Simulation summary

LDA gives Ba1 Pd1 Zn1 in P6_3/mmc an incompressibility of 56 GPa.
r²SCAN gives Chevrel-phase AgMo6S8 an incompressibility of 81 GPa.
r²SCAN gives Na1 O3 P1 in P-1 an incompressibility of 35 GPa.
r²SCAN gives barysilite-type Pb3Si2O7 an incompressibility of 30 GPa.
r²SCAN+rVV10 gives As16 In15 Zr1 in I-42m an incompressibility of 58 GPa.
r²SCAN predicts that C2 Ga1 Nb4 in Cmcm has an incompressibility of 224 GPa.
PBEsol gives antiperovskite Ca3TlN an incompressibility of 53 GPa.
r²SCAN+rVV10 gives Au1 Rb2 Sb1 in Cmcm an incompressibility of 19 GPa.
r²SCAN predicts that N1 Nb2 Ti1 in P4/nmm has an incompressibility of 199 GPa.
r²SCAN+rVV10 gives In1 Sb2 Se3 in P-3m1 an incompressibility of 32 GPa.
r²SCAN predicts that Al5 Ni3 Zr2 in R3m has an incompressibility of 144 GPa.
r²SCAN+rVV10 gives Bi1 O4 Sc1 in I4_1md an incompressibility of 166 GPa.
r²SCAN predicts that N6 Ta3 Y1 in Ia-3 has an incompressibility of 212 GPa.
r²SCAN predicts that Ga2 Hf1 Rh1 in I4mm has an incompressibility of 156 GPa.
r²SCAN+U predicts that O3 W1 in P2_1/c has an incompressibility of 48 GPa.
r²SCAN gives Ba2 Ca5 Sr5 in C2/m an incompressibility of 13 GPa.
r²SCAN predicts that Al3 Hf2 Zn3 in Pmmm has an incompressibility of 116 GPa.
r²SCAN+U gives Fe1 O3 Rb3 in C2/m an incompressibility of 39 GPa.
r²SCAN gives Ga2 Rh5 Y3 in P4/mbm an incompressibility of 135 GPa.
PBEsol predicts that Se1 Ti1 in P6_3/mmc has an incompressibility of 128 GPa.
LDA gives In2 S8 Zn5 in I-4m2 an incompressibility of 64 GPa.
PBEsol gives Ge2 Pt1 in Pnnm an incompressibility of 132 GPa.
r²SCAN predicts that O7 P2 Si1 in P6_3/m has an incompressibility of 95 GPa.
r²SCAN+rVV10 predicts that cubic Ti2C has an incompressibility of 151 GPa.
r²SCAN gives O32 Pt1 Sn7 W8 in C2 an incompressibility of 84 GPa.
r²SCAN+rVV10 gives Mn2 Se6 Ta1 in R-3 an incompressibility of 37 GPa.
r²SCAN gives Si4 Zr5 in Pnma an incompressibility of 138 GPa.
r²SCAN predicts that Al1 Ir4 Ta3 in P4/mmm has an incompressibility of 286 GPa.
r²SCAN gives Be1 Ga3 Ir4 in P4/mmm an incompressibility of 255 GPa.
r²SCAN predicts that B1 Gd1 Ni4 in P6/mmm has an incompressibility of 171 GPa.
r²SCAN+rVV10 gives Y3ZrN4 in Cmmm an incompressibility of 197 GPa.
r²SCAN gives Co2 Lu2 Mn1 in Immm an incompressibility of 92 GPa.